rev-vdW-DF2 predicts that BaMoO4 (Cmcm) has a theoretical smallest direct gap of 4.021 eV. Experiment gives BaMoO4 (scheelite, I41/a) an optical gap of 4.3 eV (powder, solid-state synthesis at 900 C, crystallite size 154 nm, UV-Vis absorption). GGA-PBEsol gives FrNa2AsSe4 (I-42m) (at the lattice parameters of FrNa2AsS4) a theoretical smallest direct gap of 1.120 eV.